DFT results

formula; symmetry; theory; remark; formation energy [eV/atom]; experiment
BiRuO3; No. 161; MS2; doubtful: it includes the strain energy of another functional's geometry; -0.98; -
HfTaC2; R-3m; r²SCAN; doubtful: it includes the strain energy of another functional's geometry; -1.00; -
Eu3Al2Ge4O14; No. 150; PBE+U; -; -2.78; -
LiSbZr2O6; No. 12; MACE-MPA-0 (machine-learned potential); -; -2.67; -
InBPSb; No. 25; PBE+D2; doubtful: it includes the strain energy of another functional's geometry; 0.28; -
NaCl-type indium phosphide; -; revTPSS; -; -0.01; InP (sphalerite, F-43m): formation enthalpy = -22 kcal/mol, or -0.477 eV/atom (298 K)
Lu2CdS4; No. 227; PBE+D3(BJ); doubtful: it includes the strain energy of another functional's geometry; -1.79; -
KBiHf2O6; No. 25; PBE; doubtful: it includes the strain energy of another functional's geometry; -2.67; -
Sc2LuAlO6; No. 146; MACE-MPA-0 (machine-learned potential); -; -3.54; -
MnS; Cmc21; PBEsol; -; -0.55; MnS (Fm-3m): formation enthalpy = -213 kJ/mol, or -1.1 eV/atom (298 K)
FeNi2O4; Fd-3m; PBEsol; doubtful: it includes the strain energy of another functional's geometry; -0.92; -
Mg2PbSn2S5; No. 139; PET-OMat-S (machine-learned potential); -; -0.78; -